DFT results

crystal, space group, system, method, remark, result
alpha-Al2O3, R-3c, "P on Al's site, net spin 1 μB at charge -3 and 0 μB at charge -4", hybrid DFT (HSE06), one charge is never the lowest (negative U); an unsure charge correction; such values missed their lab check, "Franck–Condon relaxation energy in charge state -3 after a vertical transition from charge state -4 1.77 eV; electron–phonon coupling strength (Huang–Rhys factor) in charge state -3, from the geometry of charge state -4 40; accepting-mode phonon energy ħΩ for charge state -3, along the -3/-4 configuration coordinate 38 meV; Franck–Condon relaxation energy in charge state -4 after a vertical transition from charge state -3 1.98 eV; electron–phonon coupling strength (Huang–Rhys factor) in charge state -4, from the geometry of charge state -3 40; accepting-mode phonon energy ħΩ for charge state -4, along the -3/-4 configuration coordinate 44 meV"
m-hafnium oxide, -, "B at an interstitial site (B_i), N↑ − N↓ equivalent to 1 μB at q = +2 and 0 μB at q = +1, higher-lying local minimum at q = +2", hybrid DFT (HSE06), one charge is never the lowest (negative U); such values missed their lab check, "Franck–Condon relaxation energy in charge state +2 after a vertical transition from charge state +1 1.43 eV; electron–phonon coupling strength (Huang–Rhys factor) in charge state +2, from the geometry of charge state +1 37; accepting-mode phonon energy ħΩ for charge state +2, along the +2/+1 configuration coordinate 35 meV; Franck–Condon relaxation energy in charge state +1 after a vertical transition from charge state +2 1.41 eV; electron–phonon coupling strength (Huang–Rhys factor) in charge state +1, from the geometry of charge state +2 35; accepting-mode phonon energy ħΩ for charge state +1, along the +2/+1 configuration coordinate 36 meV"
4H-silicon carbide, -, "Cu-on-Si substitution (Cu_Si), Si_h site, net magnetic moment 1 μB when the charge is -2 and 0 μB when it is -3", DFT (r2SCAN), such values missed their lab check, "Franck–Condon relaxation energy in charge state -2 after a vertical transition from charge state -3 0.23 eV; electron–phonon coupling strength (Huang–Rhys factor) in charge state -2, from the geometry of charge state -3 2.9; accepting-mode phonon energy ħΩ for charge state -2, along the -2/-3 configuration coordinate 64 meV; Franck–Condon relaxation energy in charge state -3 after a vertical transition from charge state -2 0.23 eV; electron–phonon coupling strength (Huang–Rhys factor) in charge state -3, from the geometry of charge state -2 2.9; accepting-mode phonon energy ħΩ for charge state -3, along the -2/-3 configuration coordinate 66 meV"
alpha-quartz SiO2, P3221, "vacancy of Si, net spin 0 μB at charge -2 and 1 μB at charge -3", hybrid DFT (HSE06), a lower electronic state was found; an unsure charge correction; from an extrapolated curve; such values missed their lab check, Franck–Condon relaxation energy in charge state -3 after a vertical transition from charge state -2 4.33 eV
β-silicon nitride, -, "Se-on-N substitution (Se_N), on N bonded to 3 Si at 1.73 Å on average, magnetization 0 μB per cell at charge +1 and 1 μB per cell at charge 0, not the lowest-energy form at charge +1", DD-r²SCAN, one charge is never the lowest (negative U); from an extrapolated curve; such values missed their lab check, Franck–Condon relaxation energy in charge state 0 after a vertical transition from charge state +1 2.20 eV
wurtzite gallium nitride, P6_3mc, "Pd-on-Ga substitution (Pd_Ga), μ_tot(q = -1) = 2 μB, μ_tot(q = -2) = 1 μB", DFT (r2SCAN), one charge would lose its carrier to a band; such values missed their lab check, "Franck–Condon relaxation energy in charge state -1 after a vertical transition from charge state -2 0.62 eV; electron–phonon coupling strength (Huang–Rhys factor) in charge state -1, from the geometry of charge state -2 32; accepting-mode phonon energy ħΩ for charge state -1, along the -1/-2 configuration coordinate 16 meV; Franck–Condon relaxation energy in charge state -2 after a vertical transition from charge state -1 0.48 eV; electron–phonon coupling strength (Huang–Rhys factor) in charge state -2, from the geometry of charge state -1 23; accepting-mode phonon energy ħΩ for charge state -2, along the -1/-2 configuration coordinate 15 meV"
diamond cubic Si, Fd-3m, "Pt on Si's site, net spin 1 μB at charge +1 and 0 μB at charge 0", hybrid DFT (HSE06), the spin is unsure; such values missed their lab check, "Franck–Condon relaxation energy in charge state +1 after a vertical transition from charge state 0 0.15 eV; electron–phonon coupling strength (Huang–Rhys factor) in charge state +1, from the geometry of charge state 0 12; accepting-mode phonon energy ħΩ for charge state +1, along the +1/0 configuration coordinate 12 meV; Franck–Condon relaxation energy in charge state 0 after a vertical transition from charge state +1 0.18 eV; electron–phonon coupling strength (Huang–Rhys factor) in charge state 0, from the geometry of charge state +1 9.5; accepting-mode phonon energy ħΩ for charge state 0, along the +1/0 configuration coordinate 19 meV"
InGaZnO4, P2/m, "Co on Ga's site, with its cations ordered, net spin 4 μB at charge 0 and 3 μB at charge -1", HISS, such values missed their lab check, "Franck–Condon relaxation energy in charge state 0 after a vertical transition from charge state -1 1.17 eV; electron–phonon coupling strength (Huang–Rhys factor) in charge state 0, from the geometry of charge state -1 27; accepting-mode phonon energy ħΩ for charge state 0, along the 0/-1 configuration coordinate 39 meV; Franck–Condon relaxation energy in charge state -1 after a vertical transition from charge state 0 1.16 eV; electron–phonon coupling strength (Huang–Rhys factor) in charge state -1, from the geometry of charge state 0 29; accepting-mode phonon energy ħΩ for charge state -1, along the 0/-1 configuration coordinate 36 meV"
zincblende SiGe, F-43m, "vacancy–Ga defect pair (V_Si–Ga_Si), ordered-alloy cell, N↑ − N↓ equivalent to 0 μB with defect charge -1 and 1 μB with defect charge -2", DFT (r2SCAN), the same atoms are lower as another defect; the spin is unsure; the pair isn't bound at some charges; such values missed their lab check, "Franck–Condon relaxation energy in charge state -1 after a vertical transition from charge state -2 0.06 eV; electron–phonon coupling strength (Huang–Rhys factor) in charge state -1, from the geometry of charge state -2 4.4; accepting-mode phonon energy ħΩ for charge state -1, along the -1/-2 configuration coordinate 13 meV; Franck–Condon relaxation energy in charge state -2 after a vertical transition from charge state -1 0.07 eV; electron–phonon coupling strength (Huang–Rhys factor) in charge state -2, from the geometry of charge state -1 5.2; accepting-mode phonon energy ħΩ for charge state -2, along the -1/-2 configuration coordinate 14 meV"
diamond-cubic Ge, Fd-3m, "C on Ge's site next to a vacancy of Ge, net spin 1 μB at charge -1 and 2 μB at charge -2", hybrid DFT (HSE06), the spin is unsure; depends on the cell's size; such values missed their lab check, "Franck–Condon relaxation energy in charge state -1 after a vertical transition from charge state -2 0.07 eV; electron–phonon coupling strength (Huang–Rhys factor) in charge state -1, from the geometry of charge state -2 7.5; accepting-mode phonon energy ħΩ for charge state -1, along the -1/-2 configuration coordinate 9 meV; Franck–Condon relaxation energy in charge state -2 after a vertical transition from charge state -1 0.10 eV; electron–phonon coupling strength (Huang–Rhys factor) in charge state -2, from the geometry of charge state -1 11; accepting-mode phonon energy ħΩ for charge state -2, along the -1/-2 configuration coordinate 9 meV"